DFT results

## Cd3SSe2 (R3), P on the S site (site 2 of 2), 1 in every 4 substituted
r2SCAN meta-GGA results
substitution energy: 2.47 eV

## Ga2S2Te (I41md), Ge on the Ga site, 1 in every 12 substituted
DFT (PBE) results
substitution energy: 1.69 eV

## NbTa2N3 (P3), Hf on the Nb site (3-fold site), 1 in every 6 substituted
MACE-MPA-0 (machine-learned potential) results
substitution energy: -1.12 eV

## GaBP2 (R3m), Sn substituting for Ga, 1 in 7
PET-MAD-S 1.6+D3(BJ) (machine-learned potential) results
substitution energy: 1.52 eV

## ordered Ge1.5Si1.5N4 (Cc), In on the Ge site (site 2 of 3), 1 in every 6 substituted
AM05 results
remark: doubtful: it includes the strain energy of another functional's geometry
substitution energy: 2.99 eV

## NbHfC2 (R-3m), Zr on the Nb site, 1 in every 7 substituted
DFT (PBEsol) results
substitution energy: -0.51 eV

## GaAlAsSb (R3m), Se substituting for As, under +2% of biaxial strain in the (0001) plane (on the ordered crystal's own axes), 1 in 7
DFT (PBEsol) results
remark: doubtful: it includes the strain energy of another functional's geometry
substitution energy: 0.20 eV

## rock-salt YAs (Fm-3m), Si substituting for As, 1 in 16
DFT (PBEsol) results
substitution energy: 2.20 eV

## half-Heusler PtTiGe (F-43m), Al on the Ge site, 1 in every 8 substituted
MACE-MPA-0 (machine-learned potential) results
substitution energy: -0.13 eV

## SnTiS3Se (P3m1), Ta on the Ti site, 1 in every 4 substituted
DFT (PBE) results
remark: doubtful: it includes the strain energy of another functional's geometry
substitution energy: 0.82 eV

## ordered In0.25Al0.75As (P-43m), Mg on the Al site, 1 in every 12 substituted
DFT (PBEsol) results
remark: doubtful: it includes the strain energy of another functional's geometry
substitution energy: 0.65 eV

## K2NiF4-type MgRb2F4 (I4/mmm), Na on the Mg site, 1 in every 5 substituted
DFT (PBEsol) results
substitution energy: 5.77 eV

## ZnKF3 fluoroperovskite, Cu on the Zn site, 1 in every 8 substituted
vdW-DF-cx results
remark: doubtful: it includes the strain energy of another functional's geometry
substitution energy: 3.05 eV

## zinc-blende ZnS (F-43m), P substituting for S, 1 in 16
PBE+D3(BJ) results
remark: doubtful: it includes the strain energy of another functional's geometry
substitution energy: 2.67 eV

## Zn2MgO3 (P3m1), La on the Mg site (site 1 of 2), 1 in every 6 substituted
DFT (PBEsol) results
substitution energy: 0.24 eV

## Hf4TiC5 (C2/m), Nb substituting for Hf (site 2 of 2), 1 in 12
r2SCAN meta-GGA results
substitution energy: 0.56 eV